First-principles data

We ran optB88-vdW//r²SCAN+rVV10 on tetrakis(dimethylamido)hafnium adsorbed on a full inhibitor layer of trimethoxy(phenyl)silane (bound by SiPh(OMe)3 + H* → SiC8H11O2* + CH4O; 2.1 per nm²) on a-SiO2 (4.1 OH/nm²) (1.45 nm² supercell) (remark: not checked against measurements; one patch of a glass that a learned potential made; the slab has a lower form) and found that its E_ads of the molecule (negative = bound) is -1.14 eV.